Simulation summary

We ran optB86b-vdW on TeSeI2 (space group R3m, no. 160) and found that its calculated band-gap energy is 0.0 eV.
We ran r2SCAN on Ca6TeO12 (space group R-3, no. 148) and found that its ρ is 3.61 g cm⁻³, its ΔE vs. competing phases is 102 meV/atom and its cohesive energy per atom is 4.87 eV atom⁻¹.
When PbThSi2O8 (space group I-4m2) is calculated with r²SCAN+rVV10, the ρ is 6.82 g cm⁻³, the ΔE vs. competing phases is 101 meV/atom and the cohesive energy per atom is 6.24 eV atom⁻¹.
When SiO2: α-quartz with 1 F, 2 Ge and 2 O added, and 2 Si removed, in charge state −1, structure 9e20cc is calculated with PBEsol, the energy change from the start is -1.39 eV.
When GaSb:Zn ([Zn] = 10^19.27 cm⁻³, growth temperature 400 °C, anion share 0.65) is calculated with HSE (33% exact exchange) defect energies in mass action, the base-10 logarithm of the hole concentration per cm³ is 19.27, the log10 of the compensating charge concentration in cm⁻³ is 12.29, the log10 of the solubility limit in cm⁻³ is 20.28 and the μ − μ_sat is -0.395 eV.
When Si: silicon with 1 C, 2 O and 1 H added, and 1 Si removed, structure e5a2b8 is calculated with r2SCAN, the energy change from the start is 0.38 eV.
When Pt6B2Bi (space group R-3m) is calculated with r2SCAN, the E_f is -0.2 eV atom⁻¹.
We ran drift-diffusion with the PBEsol/HSE06 barrier on WC on 2.6 nm HfO2 and 0.4 nm SiO2, cap plane with 1 Y, oxygen plane with 2 N and found that its V_T is 0.293 V.